Calculated properties

* Ca/Zr co-substituted wurtzite AlN with cation-site fractions of 8.33% Ca and 8.33% Zr, (0001) film at +2% biaxial strain, one quasi-random Al40Ca4Zr4N48 cell, single domain: r²SCAN (remark: not checked against measurements) elastic stiffness C11 301 GPa, elastic stiffness C12 115 GPa, elastic stiffness C13 110 GPa, elastic stiffness C33 244 GPa, elastic stiffness C44 109 GPa
* wurtzite-structure Al0.83Sc0.17N with 8.33% of its cation sites occupied by Lu, stress-free, one quasi-random Al36Sc8Lu4N48 cell, single domain: r²SCAN (remark: not checked against measurements) elastic stiffness C11 319 GPa, elastic stiffness C12 145 GPa, elastic stiffness C13 126 GPa, elastic stiffness C33 251 GPa, elastic stiffness C44 103 GPa
* wurtzite GaN with Y on 33.3% of the cation sites, (0001) film at -1% biaxial strain, one quasi-random Ga32Y16N48 cell, single domain: LDA (remark: not checked against measurements) elastic stiffness C11 239 GPa, elastic stiffness C12 135 GPa, elastic stiffness C13 128 GPa, elastic stiffness C33 228 GPa, elastic stiffness C44 55 GPa
* polar Pca2₁ phase of ZrO2 with 6.25 cat.% K and compensating vacancies on 4.69% of O sites, stress-free, one quasi-random Zr30K2O61 cell, single domain, axis 1 the long one and 3 along the polarization as counted from fluorite: GGA-PBEsol (remark: not checked against measurements; a more distorted form of the stress-free polar phase is lower) elastic stiffness C11 324 GPa, elastic stiffness C22 301 GPa, elastic stiffness C33 308 GPa, elastic stiffness C23 106 GPa, elastic stiffness C13 105 GPa, elastic stiffness C12 127 GPa
* wurtzite GaN with As on 2.08% of the anion sites, stress-free, Ga48N47As cell, single domain: LDA (remark: not checked against measurements) elastic stiffness C11 356 GPa, elastic stiffness C12 134 GPa, elastic stiffness C13 98 GPa, elastic stiffness C33 398 GPa, elastic stiffness C44 94 GPa
* wurtzite-structure AlN with 33.3% of its cation sites occupied by Y, (0001) film at +3% biaxial strain, one quasi-random Al32Y16N48 cell, single domain: r²SCAN (remark: not checked against measurements) elastic stiffness C11 229 GPa, elastic stiffness C12 108 GPa, elastic stiffness C13 109 GPa, elastic stiffness C33 198 GPa, elastic stiffness C44 94 GPa
* Zn/Hf co-substituted wurtzite AlN with cation-site fractions of 16.7% Zn and 16.7% Hf, (0001) film at -1% biaxial strain, one quasi-random Al32Zn8Hf8N48 cell, single domain: GGA-PBEsol (remark: not checked against measurements) elastic stiffness C11 310 GPa, elastic stiffness C12 147 GPa, elastic stiffness C13 124 GPa, elastic stiffness C33 267 GPa, elastic stiffness C44 82 GPa
* polar orthorhombic (Pca21) ZrO2 with Sc on 6.25% of the cation sites and compensating vacancies on 1.56% of the O sites, (111) film at +2% biaxial strain, one quasi-random Zr30Sc2O63 cell, single domain, axis 1 the long one and 3 along the polarization as counted from fluorite: GGA-PBEsol (remark: not checked against measurements) elastic stiffness C11 286 GPa, elastic stiffness C22 353 GPa, elastic stiffness C33 359 GPa, elastic stiffness C23 113 GPa, elastic stiffness C13 82 GPa, elastic stiffness C12 106 GPa
* polar Pca2₁ phase of HfO2 with 12.5 cat.% Bi and compensating vacancies on 3.12% of O sites, stress-free, one quasi-random Hf28Bi4O62 cell, single domain, axis 1 the long one and 3 along the polarization as counted from fluorite: r²SCAN (remark: not checked against measurements) elastic stiffness C11 268 GPa, elastic stiffness C22 338 GPa, elastic stiffness C33 337 GPa, elastic stiffness C23 120 GPa, elastic stiffness C13 82 GPa, elastic stiffness C12 117 GPa
* polar o-Hf0.5Zr0.5O2 with 12.5% of the cations replaced by Ce, (111) film at 0% biaxial strain, one quasi-random Hf14Zr14Ce4O64 cell, single domain, axis 1 the long one and 3 along the polarization as counted from fluorite: r²SCAN+rVV10 (remark: not checked against measurements) elastic stiffness C11 362 GPa, elastic stiffness C22 388 GPa, elastic stiffness C33 380 GPa, elastic stiffness C23 136 GPa, elastic stiffness C13 119 GPa, elastic stiffness C12 147 GPa
* hexagonal wurtzite Al0.67Sc0.33N with a cation-site Mg fraction of 2.08% and an anion-site O fraction of 2.08%, stress-free, one quasi-random Al31Sc16MgN47O cell, single domain: r²SCAN (remark: not checked against measurements) elastic stiffness C11 308 GPa, elastic stiffness C12 147 GPa, elastic stiffness C13 131 GPa, elastic stiffness C33 203 GPa, elastic stiffness C44 102 GPa
* wurtzite-structure AlN alloyed with Sc at 16.7% cation-site occupancy, Sc atoms filling entire columns along c, stress-free, Al40Sc8N48 cell, single domain: HSE elastic stiffness C11 355 GPa, elastic stiffness C12 150 GPa, elastic stiffness C13 123 GPa, elastic stiffness C33 296 GPa, elastic stiffness C44 113 GPa
* wurtzite-structure AlN alloyed with Sc at 33.3% cation-site occupancy, Sc atoms filling entire columns along c, stress-free, Al32Sc16N48 cell, single domain: r²SCAN+rVV10 elastic stiffness C11 315 GPa, elastic stiffness C12 151 GPa, elastic stiffness C13 132 GPa, elastic stiffness C33 227 GPa, elastic stiffness C44 103 GPa
* polar Pca2₁ phase of ZrO2 with 3.12 cat.% Mg and compensating vacancies on 1.56% of O sites, (111) film at +2% biaxial strain, one quasi-random Zr31MgO63 cell, single domain, axis 1 the long one and 3 along the polarization as counted from fluorite: r²SCAN+rVV10 (remark: not checked against measurements) elastic stiffness C11 272 GPa, elastic stiffness C22 360 GPa, elastic stiffness C33 367 GPa, elastic stiffness C23 112 GPa, elastic stiffness C13 74 GPa, elastic stiffness C12 97 GPa
* oxygen-doped wurtzite AlN (6.25% of the anion sites) with 2.08% compensating cation vacancies, (0001) film at 0% biaxial strain, Al47N45O3 cell, single domain: GGA-PBEsol (remark: not checked against measurements) elastic stiffness C11 361 GPa, elastic stiffness C12 130 GPa, elastic stiffness C13 104 GPa, elastic stiffness C33 335 GPa, elastic stiffness C44 107 GPa
* polar Pca2₁ phase of Hf0.5Zr0.5O2 with 9.38 cat.% Zn and compensating vacancies on 4.69% of O sites, stress-free, one quasi-random Zr15Hf14Zn3O61 cell, single domain, axis 1 the long one and 3 along the polarization as counted from fluorite: GGA-PBEsol (remark: not checked against measurements; linear only in small strains) elastic stiffness C11 322 GPa, elastic stiffness C22 339 GPa, elastic stiffness C33 340 GPa, elastic stiffness C23 117 GPa, elastic stiffness C13 104 GPa, elastic stiffness C12 132 GPa
* polar Pca2₁ phase of HfO2 with 6.25 cat.% Y and compensating vacancies on 1.56% of O sites, (001) film at -3% biaxial strain, one quasi-random Hf30Y2O63 cell, single domain, axis 1 the long one and 3 along the polarization as counted from fluorite: r²SCAN (remark: not checked against measurements) elastic stiffness C11 466 GPa, elastic stiffness C22 406 GPa, elastic stiffness C33 442 GPa, elastic stiffness C23 160 GPa, elastic stiffness C13 150 GPa, elastic stiffness C12 215 GPa
* wurtzite-structure Al0.75Sc0.25N with 16.7% of its cation sites occupied by In, stress-free, one quasi-random Al28Sc12In8N48 cell, single domain: r²SCAN+rVV10 (remark: not checked against measurements) elastic stiffness C11 299 GPa, elastic stiffness C12 140 GPa, elastic stiffness C13 123 GPa, elastic stiffness C33 246 GPa, elastic stiffness C44 89 GPa
* vacancy-compensated, anion-doped Pca2₁ HfO2 with N on 3.12% of anion sites and 1.56% of O sites empty, (111) film at 0% biaxial strain, Hf32O61N2 cell, single domain, axis 1 the long one and 3 along the polarization as counted from fluorite: LDA (remark: not checked against measurements) elastic stiffness C11 424 GPa, elastic stiffness C22 411 GPa, elastic stiffness C33 412 GPa, elastic stiffness C23 143 GPa, elastic stiffness C13 136 GPa, elastic stiffness C12 170 GPa
* polar o-Hf0.5Zr0.5O2 with 9.38% of the cations replaced by Ge, stress-free, one quasi-random Zr15Hf14Ge3O64 cell, single domain, axis 1 the long one and 3 along the polarization as counted from fluorite: r²SCAN (remark: not checked against measurements) elastic stiffness C11 243 GPa, elastic stiffness C22 381 GPa, elastic stiffness C33 379 GPa, elastic stiffness C23 134 GPa, elastic stiffness C13 67 GPa, elastic stiffness C12 104 GPa
* wurtzite-structure AlN with 8.33% of its cation sites occupied by B, (0001) film at -2% biaxial strain, one quasi-random Al44B4N48 cell, single domain: LDA (remark: not checked against measurements) elastic stiffness C11 455 GPa, elastic stiffness C12 180 GPa, elastic stiffness C13 121 GPa, elastic stiffness C33 443 GPa, elastic stiffness C44 113 GPa
* polar Pca2₁ phase of ZrO2 with 12.5 cat.% In and compensating vacancies on 3.12% of O sites, stress-free, one quasi-random Zr28In4O62 cell, single domain, axis 1 the long one and 3 along the polarization as counted from fluorite: r²SCAN+rVV10 (remark: not checked against measurements) elastic stiffness C11 326 GPa, elastic stiffness C22 364 GPa, elastic stiffness C33 355 GPa, elastic stiffness C23 127 GPa, elastic stiffness C13 101 GPa, elastic stiffness C12 136 GPa
* wz-AlN with Si and compensating vacancies on 6.25% and 2.08% of the cation lattice sites, respectively, (0001) film at +2% biaxial strain, one quasi-random Al44Si3N48 cell, single domain: LDA (remark: not checked against measurements) elastic stiffness C11 350 GPa, elastic stiffness C12 111 GPa, elastic stiffness C13 107 GPa, elastic stiffness C33 298 GPa, elastic stiffness C44 119 GPa
* wurtzite-structure BeO with 8.33% of its cation sites occupied by Zn, stress-free, one quasi-random Be44Zn4O48 cell, single domain: r²SCAN+rVV10 (remark: not checked against measurements) elastic stiffness C11 421 GPa, elastic stiffness C12 133 GPa, elastic stiffness C13 100 GPa, elastic stiffness C33 453 GPa, elastic stiffness C44 130 GPa